Calculated properties

Crystal	Case	Theory	Remark	Total ionisation cross section σ_ion for 10 eV electrons [Å²]	Total ionisation cross section σ_ion for 12 eV electrons [Å²]	Total ionisation cross section σ_ion for 15 eV electrons [Å²]	Total ionisation cross section σ_ion for 20 eV electrons [Å²]	Total ionisation cross section σ_ion for 30 eV electrons [Å²]	Total ionisation cross section σ_ion for 50 eV electrons [Å²]
gaseous B(NH2)3	name: triaminoborane	binary-encounter-Bethe (BEB) theory on Hartree-Fock orbitals with an ωB97M-V threshold	not checked against measurements	0.242	0.807	1.69	3.49	6.44	9.07
gaseous SrI2	name: strontium diiodide	binary-encounter-Bethe (BEB) theory on Hartree-Fock orbitals with an ωB97M-V threshold	not checked against measurements	0.675	3.32	6.90	10.8	14.5	15.8
gaseous TaCl4(NHtBu)	name: (tert-butylamido)tetrachlorotantalum	binary-encounter-Bethe (BEB) theory on Hartree-Fock orbitals with an ωB97M-V threshold	not checked against measurements; Hartree-Fock's electronic state may differ from DFT's	0.0110	0.300	2.41	8.83	18.0	25.8
gaseous Zn(SMe)2	name: bis(methanethiolato)zinc	binary-encounter-Bethe (BEB) theory on Hartree-Fock orbitals with an ωB97M-V threshold	not checked against measurements	0.476	1.71	3.83	7.40	12.1	15.6
gaseous FeI(CO)4	name: tetracarbonyliodoiron	binary-encounter-Bethe (BEB) theory on Hartree-Fock orbitals with an ωB97M-V threshold	not checked against measurements; Hartree-Fock's electronic state may differ from DFT's	0.323	1.46	3.12	5.66	10.7	15.4
gaseous AlPhCl2	name: dichloro(phenyl)aluminium	binary-encounter-Bethe (BEB) theory on Hartree-Fock orbitals with an ωB97M-V threshold	not checked against measurements	0.159	0.836	2.90	7.54	14.1	19.6
gaseous GaMe2(OH)	name: hydroxodimethylgallium	binary-encounter-Bethe (BEB) theory on Hartree-Fock orbitals with an ωB97M-V threshold	not checked against measurements	4.48e-05	0.248	0.945	3.29	6.61	9.58
gaseous Cu(acac)(C2H4)	name: (acetylacetonato)(ethylene)copper	binary-encounter-Bethe (BEB) theory on Hartree-Fock orbitals with an ωB97M-V threshold	not checked against measurements; Hartree-Fock's electronic state may differ from DFT's	0.380	0.909	2.14	5.67	11.8	18.0
gaseous TaOCl2	name: dichlorooxotantalum	binary-encounter-Bethe (BEB) theory on Hartree-Fock orbitals with an ωB97M-V threshold	not checked against measurements; Hartree-Fock's electronic state may differ from DFT's	0.0665	0.231	0.997	3.67	7.21	10.2
gaseous RuBr2(CO)3	name: dibromotricarbonylruthenium	binary-encounter-Bethe (BEB) theory on Hartree-Fock orbitals with an ωB97M-V threshold	not checked against measurements; Hartree-Fock's electronic state may differ from DFT's	0.148	1.28	3.71	7.35	13.2	18.2
gaseous AsH2(vinyl)	name: vinylarsine	binary-encounter-Bethe (BEB) theory on Hartree-Fock orbitals with an ωB97M-V threshold	not checked against measurements	0.0607	0.696	1.98	4.18	7.17	9.30
gaseous Rh(hfac)(CO)2	name: dicarbonyl(hexafluoroacetylacetonato)rhodium	binary-encounter-Bethe (BEB) theory on Hartree-Fock orbitals with an ωB97M-V threshold	not checked against measurements; Hartree-Fock's electronic state may differ from DFT's	0.129	0.501	1.58	4.15	11.3	19.5
gaseous MoH(CO)5	name: pentacarbonylhydridomolybdenum	binary-encounter-Bethe (BEB) theory on Hartree-Fock orbitals with an ωB97M-V threshold	not checked against measurements; its ionization threshold is unsure; Hartree-Fock's electronic state may differ from DFT's	0.350	1.12	2.35	4.74	10.2	15.4
gaseous SbI3	name: antimony triiodide	binary-encounter-Bethe (BEB) theory on Hartree-Fock orbitals with an ωB97M-V threshold	not checked against measurements	0.265	2.27	6.33	11.5	17.1	19.9
gaseous LaI3	name: lanthanum triiodide	binary-encounter-Bethe (BEB) theory on Hartree-Fock orbitals with an ωB97M-V threshold	not checked against measurements; Hartree-Fock's electronic state may differ from DFT's	0.0934	2.42	6.95	12.3	17.7	20.6
gaseous In(SH)3	name: tris(sulfanyl)indium	binary-encounter-Bethe (BEB) theory on Hartree-Fock orbitals with an ωB97M-V threshold	not checked against measurements	0.0560	1.11	3.39	7.25	11.7	15.0